Calculated properties

PBE0@PBE predicts that a sheet of InGaSSe (R3m) (3 layers) (remark: doubtful) has an electron affinity (EA) of 3.48 eV.
HSE06@PBE predicts that a LuNbO4(001) slab (P2/c) (thickness t = 7.8 Å) has an electron affinity (EA) of 2.95 eV.
HSE06@PBE gives a freestanding sheet of ZrPtS2Se2 (Pm) (1-layer slab) (remark: doubtful) an electron affinity (EA) of 4.57 eV.
DFT-PBE predicts that an ordered CdS0.5Se0.5(11-20) slab (R-3m) (thickness t = 7.9 Å) has an electron affinity (EA) of 4.92 eV.
DFT-PBE predicts that an ordered PbTe0.5S0.5(11-20) slab (R-3m) (thickness t = 4.4 Å) has an electron affinity (EA) of 3.32 eV.
HSE06@PBE gives an ordered Na2S0.5Se0.5(101) slab (P4/mmm) (thickness t = 11.5 Å) an electron affinity (EA) of 1.57 eV.
HSE06@PBE gives the (11-20) surface of PbSnSSe (R3m) (6.4 Å film) an electron affinity (EA) of 3.85 eV.
In experiments on HfO2 (phase not stated), the electron affinity is 2.5 eV. HSE06@PBE predicts that a tetragonal HfO2(100) slab (thickness t = 5.4 Å) has an electron affinity (EA) of 1.75 eV.
hybrid DFT (HSE06) predicts that a gamma-SnF2(001) slab (P4_12_12) (thickness t = 12.4 Å) has an electron affinity (EA) of 1.83 eV.
DFT-PBEsol predicts that the (100) surface of Pb2SnSe3 (Immm) (4.3 Å film) has an electron affinity (EA) of 3.39 eV.
DFT-PBE gives a Si3Ge2Sn(11-20) slab (P3m1) (H-capped slab of thickness 4.1 Å) an electron affinity (EA) of 3.00 eV.
r²SCAN+rVV10 predicts that a freestanding sheet of Bi2SbAsSeTe5 (Pm) (1-layer slab) has an electron affinity (EA) of 4.47 eV.
HSE06@PBE predicts that a freestanding sheet of ordered AlSe0.5S0.5 (R3m) (2-layer stack) (remark: doubtful) has an electron affinity (EA) of 3.77 eV.
DFT-PBE predicts that the (11-20) surface of AlBNP (P3m1) (11.1 Å film) has an electron affinity (EA) of 3.47 eV.
When CdSe (P63mc) is measured, the electron affinity is 4.95 eV (approximate value). DFT-PBEsol gives a hexagonal CdSe(10-10) slab (thickness t = 3.7 Å) an electron affinity (EA) of 3.89 eV.
PBEsol+D3(BJ) predicts that a freestanding sheet of Sb2Te3 (R-3m) (3-layer stack) has an electron affinity (EA) of 4.40 eV.